First-principles data

compound & case & theory & result \\
\hline
gaseous Ru(mmp)3 & mmp: 1-methoxy-2-methyl-2-propoxo & PBE0-D3(BJ) & dipole moment 2.65 D; highest occupied molecular orbital eigenvalue, ε_HOMO -4.74 eV; calculated E_LUMO − E_HOMO 3.84 eV; E_ZPE 1260.8 kJ/mol; standard absolute molar entropy, 298 K 723 J/(mol K); harmonic vibrational frequency of the most intense IR band 981 cm^-1 \\
gaseous Ti(N(CH3)2)Cl3 & - & ωB97X-D3(BJ) & dipole moment 4.41 D \\
two-atom system of uncharged He and Sn in free space & lowest state identified, negative values mean the tin end is negative & scalar-relativistic r2SCAN & μ(R = 0.1 Å) -0.35 D; μ(R = 0.125 Å) -0.39 D; μ(R = 0.15 Å) -0.41 D; μ(R = 0.2 Å) -0.38 D; μ(R = 0.25 Å) -0.41 D; μ(R = 0.3 Å) -0.46 D \\
two-atom system of uncharged P and Te in free space & lowest state identified, negative values mean the tellurium end is negative & scalar-relativistic r2SCAN & μ(R = 2 Å) 0.88 D; μ(R = 2.2 Å) 0.61 D \\
gaseous GeCl3I & - & PBE0-D3(BJ) & dipole moment 1.02 D; highest occupied molecular orbital eigenvalue, ε_HOMO -8.45 eV; calculated E_LUMO − E_HOMO 5.54 eV; E_ZPE 13.1 kJ/mol; standard absolute molar entropy, 298 K 379 J/(mol K); harmonic vibrational frequency of the most intense IR band 444 cm^-1 \\
gaseous GaMe3 & name: trimethylgallium (TMGa) & ωB97M-V without VV10//ωB97X-D3(BJ) & dipole moment 0.01 D \\
two-atom system of uncharged Sc and Os in free space & lowest state identified, negative values mean the osmium end is negative & scalar-relativistic r2SCAN & μ(R = 1.3 Å) -4.29 D; μ(R = 1.4 Å) -4.62 D; μ(R = 1.5 Å) -4.77 D; μ(R = 1.6 Å) -4.84 D; μ(R = 1.8 Å) -4.39 D; μ(R = 2 Å) -4.80 D \\
gaseous Ti(OH)4 & - & PBE0-D3(BJ) & dipole moment 0.01 D; highest occupied molecular orbital eigenvalue, ε_HOMO -9.03 eV; calculated E_LUMO − E_HOMO 7.89 eV; E_ZPE 135.6 kJ/mol; standard absolute molar entropy, 298 K 366 J/(mol K); harmonic vibrational frequency of the most intense IR band 3943 cm^-1 \\